First-principles data

Task: estimate the LC-ωPBE-D3(BJ)/SMD//B3LYP-D4 result for the aqueous cleavage of the Si-O bond of SiF3-OB(OH)3⁻ (a cluster model of borosilicate glass) by water (helped by H3PO4) (3 added explicit waters, c(etchant) = 1 mol/L, along the associative path) (remark: this method missed its lab check).
Answer: Gibbs energy of the reactant complex relative to the separated reactants (25 °C) -1.2 kJ/mol, Gibbs energy of the first transition state relative to the separated reactants (Si-O forms, 25 °C) 23.8 kJ/mol, Gibbs energy of the first intermediate relative to the separated reactants (adduct, 25 °C) 8.7 kJ/mol, Gibbs energy of the second transition state relative to the separated reactants (H transfer, 25 °C) 20.0 kJ/mol, Gibbs energy of the second intermediate relative to the separated reactants (adduct, 25 °C) -3.1 kJ/mol and Gibbs energy of the third transition state relative to the separated reactants (H transfer, 25 °C) 5.6 kJ/mol

Q: What does transition-state theory on r2SCAN+rVV10 give for 2,2,6,6-tetramethyl-3,5-heptanedione (enol) adsorbed on bare TiN(100) (1.78 nm² cell) (remark: not checked against measurements)?
A: The Arrhenius activation energy of molecular desorption (250 °C) is 2.34 eV, the log10 of the prefactor of molecular desorption in s⁻¹ (250 °C) is 19.7, the log10 of the rate constant of molecular desorption in s⁻¹ (150 °C) is -8.2, the log10 of the rate constant of molecular desorption in s⁻¹ (250 °C) is -2.8, the log10 of the rate constant of molecular desorption in s⁻¹ (350 °C) is 0.8 and the log10 of the rate constant of molecular desorption in s⁻¹ (450 °C) is 3.4.

Task: estimate the DFT-PBEsol result for RP-phase Sr2TiO4 co-doped with 2 La at the Sr site and 2 Sc at the Ti site per 4 f.u. (lowest arrangement found, stress-free, space group Pc, the ideal Ruddlesden-Popper cell's axes a ≤ b, single domain at 0 K and fixed strain) (remark: the same calculation in r2SCAN+rVV10 missed its lab check).
Answer: permittivity between fields of ±1 MV/cm (along b) 29.9, polarization induced by 1 MV/cm (along b, in the stiffer sense) 2.55 μC/cm², energy density stored at 1 MV/cm (along b, in the stiffer sense) 1.27 J/cm³, polarization induced by 1 MV/cm (along b, in the softer sense) 2.56 μC/cm² and energy density stored at 1 MV/cm (along b, in the softer sense) 1.28 J/cm³

Task: estimate the DFT-r2SCAN result for S substituting for O in baddeleyite (zirconia) (3-coordinate O site, mean O–Zr bond length 2.09 Å, spin-only moments 0 μB (charge +6) and 1 μB (charge +5), charge +5 in a higher-lying local minimum) (remark: it has rearranged away from the named sites; one charge is never the lowest (negative U); an unsure charge correction).
Answer: mass-weighted displacement ΔQ between the charge states (+6/+5) 1.69 amu^½ Å and largest displacement of an atom between the charge states (+6/+5) 0.13 Å

Task: estimate the ωB97M-V//ωB97X-D3(BJ) result for the gas-phase unimolecular decomposition of the SiCl3(OAc) cation to the SiCl3 cation and neutral OAc (remark: not checked against measurements).
Answer: dissociation energy at 0 K 2.65 eV

Task: estimate the ωB97X-D3(BJ) result for HfF4 + Si2H6 → Hf(SiH3)F3 + SiH3F (silylation, gas phase).
Answer: Hf-Si distance (new bond in the first product) 2.71 Å, Hf-Si Mayer bond order (new bond in the first product) 0.93, Hirshfeld charge on the Hf in the first product 0.89 e, Si-F distance (new bond in the second product) 1.61 Å, Si-F Mayer bond order (new bond in the second product) 1.06 and Hirshfeld charge on the Si in the second product 0.43 e

Task: estimate the DFT-r2SCAN result for Y substituting for Al paired with a missing Al atom in w-aluminum nitride (ground-state configuration along the migration path) (remark: a rival form or path lies close; not checked against measurements).
Answer: lowest principal value of the elastic dipole (positive if it expands the crystal) (charge -3, Fermi level at the valence band top) -11.5 eV, middle principal value of the elastic dipole (positive if it expands the crystal) (charge -3, Fermi level at the valence band top) 41.5 eV and highest principal value of the elastic dipole (positive if it expands the crystal) (charge -3, Fermi level at the valence band top) 43.3 eV

Q: What does HSE06 on r2SCAN+rVV10 geometries give for monoclinic Hf0.5Zr0.5O2 (P21/c) (film constrained in plane to the (001) net of the polar phase, biaxially strained by -1%, own lowest-energy orientation, alloy modeled by one Hf16Zr16O64 SQS) (remark: not checked against measurements)?
A: The highest filled level relative to the polar Pca21 film's (aligned at the anions) is -0.07 eV and the lowest empty level relative to the polar Pca21 film's (aligned at the anions) is -0.32 eV.

Q: What does DFT-r2SCAN give for C substituting for O paired with Cl substituting for O in β-gallium oxide (ground-state configuration in each charge state) (remark: not checked against measurements)?
A: The lowest principal value of the elastic dipole (positive if it expands the crystal) (charge +1, Fermi level at the valence band top) is 9.1 eV, the middle principal value of the elastic dipole (positive if it expands the crystal) (charge +1, Fermi level at the valence band top) is 20.0 eV and the highest principal value of the elastic dipole (positive if it expands the crystal) (charge +1, Fermi level at the valence band top) is 22.1 eV.

Task: estimate the harmonic transition-state theory on rev-vdW-DF2 result for the surface reaction CH2C(CH2)N_ads → CH2CN_ads + CH2_ads on CoSi2(111), Si termination (remark: this method missed its lab check on barriers).
Answer: log10 of the forward rate constant in s⁻¹ (200 °C) -4.5, log10 of the forward rate constant in s⁻¹ (300 °C) -1.3, log10 of the forward rate constant in s⁻¹ (400 °C) 1.0 and log10 of the backward rate constant in s⁻¹ (300 °C, per site at unit coverages) 4.8

Task: estimate the rev-vdW-DF2 result for cyclo[C(O)CCHCHCHCHCHCH]* → cyclo[C(O)CCCHCHCHCHCH]* + H* on Cu(111).
Answer: C-H distance in the transition state (breaking bond) 1.66 Å, magnitude of the transition state's imaginary frequency (rigid slab) 1021 cm-1, net Bader charge on the adsorbate in the transition state -0.99 e and zero-point correction to the forward barrier -0.21 eV

Task: estimate the r2SCAN ΔSCF on r2SCAN+rVV10 geometries result for a surface Al atom (bonded to 3 O, and to O of the adsorbate; 0.4 Å above the adsorbate-free surface's top heavy atom) beside reacted HCOOH (split into CHO2 (on Al) and H (on O)) on clean α-Al2O3(0001) (surface concentration Γ = 0.73 nm⁻²) (remark: other products may be lower).
Answer: core-level Al 2p3/2 binding-energy shift (relative to the substrate's own line) -0.60 eV, initial-state part of the Al 2p3/2 shift (relative to the substrate's own line) -1.07 eV and final-state (screening) part of the Al 2p3/2 shift (relative to the substrate's own line) 0.47 eV